gaseous GeH2MeCl, name: chloro(methyl)germane by ωB97M-V//ωB97X-D3(BJ) (remark: not checked against measurements; the ion is at best metastable; a dipole-bound anion wouldn't show in this basis) -> adiabatic electron affinity -0.02 eV
wurtzite BeO, point defect Mg$_{i}$ by DFT-r2SCAN (remark: may be far off, from a poor partition) -> Bader charge of the Mg atom (defect charge +2) 1.72 e
non-crystalline In–Ga–Zn oxide with [In]:[Ga]:[Zn] = 5:1:3, Zn atom (bonded to 3 O and 1 H; to 4 O without the defect; 1.78 Å from the defect) at an O vacancy holding one H (charge -1; as H on metal; the missing O was bonded to 1 Ga and 2 Zn; nearest metals In at 1.6 Å, In at 1.8 Å, Zn at 1.9 Å, Zn at 3.5 Å and In at 3.6 Å) by DFT-r2SCAN (remark: such values missed their lab check; a learned potential made the glass; it may ionize in a larger cell; metals trap two of the electrons, and in HSE06 such forms are almost never as stable as charge +1) -> quadrupole coupling C_Q of ⁶⁷Zn -25.4 MHz, field-gradient asymmetry η 0.80
AlMo$_3$ [Pm$\bar{3}$n], freestanding 0.46 nm thick membrane with (111) surface orientation, made, 7 atomic planes thick, aluminum outermost on each side by DFT-r2SCAN (remark: this method missed its lab check on elements' work functions) -> work function 4.00 eV
SiO$_2$ on the polar planes of SiC (4H polytype), C atom (bonded to 1 F at 1.33 Å and 3 Si at 1.99 to 2.03 Å; bonded to the added F; 0.4 Å into the amorphous SiO2 from the interface at the Si face (0001) of 4H-SiC) at a C dangling bond (backed by three Si, a C adatom over a second-layer C) with added F (charge 0; 1.1 Å into the amorphous SiO2 from the interface at the Si face (0001) of 4H-SiC) in a stack by DFT-HSE06 (remark: one small model of the interface) -> intrinsic-atomic-orbital (IAO) charge of C (ground state) -0.30 e
non-crystalline In–Ga–Zn oxide with [In]:[Ga]:[Zn] = 4:1:1, O atom (bonded to 3 In and 1 Ga; 3.14 Å from the defect) at interstitial H (charge -1; as a hydroxyl; nearest metals In at 2.4 Å, In at 2.5 Å, In at 2.8 Å, In at 2.9 Å and In at 2.9 Å) by DFT-r2SCAN (remark: not checked against measurements; a learned potential made the glass; it may ionize in a larger cell; metals trap two of the electrons, and in HSE06 such forms are almost never as stable as charge +1; includes a lasting rearrangement of the glass; without the cell's charged background, about 0.2 eV higher per unit of positive charge; with the core hole its sign may differ) -> initial-state O 1s binding-energy shift (relative to its element's mean in the defect-free film) 0.26 eV, initial-state O 1s binding-energy shift (relative to the same atom without the defect) -0.07 eV
a-Si$_2$N$_2$O, reaction Si-N + H2 → Si-H + H-N of one molecule with one Si-N bond, one site selected as typical, initial bond length 1.73 Å, attacked Si linked to 1 O and 3 N, leaving-group N to 3 Si at 86° and 119° to the bond being broken by PBE0-D3(BJ) on r2SCAN+rVV10 geometries (remark: the same calculation in r2SCAN+rVV10 missed its lab check on reaction energies; a learned potential made the glass; the attacked bond doesn't fully break) -> reaction energy (from the free gas and the empty glass, negative if favourable) 1.55 eV
non-crystalline In–Ga–Zn oxide with [In]:[Ga]:[Zn] = 1:1:4, O atom (bonded to 1 Ga and 2 Zn; 1.90 Å from the defect) at interstitial H (charge +1; as a hydroxyl; nearest metals Zn at 2.5 Å, Zn at 2.5 Å, Zn at 2.6 Å, Zn at 2.7 Å and Ga at 3.2 Å) by DFT-r2SCAN (remark: not checked against measurements; a learned potential made the glass; without the cell's charged background, about 0.2 eV higher per unit of positive charge; with the core hole its sign may differ) -> initial-state O 1s binding-energy shift (relative to its element's mean in the defect-free film) 0.38 eV, initial-state O 1s binding-energy shift (relative to the same atom without the defect) 0.34 eV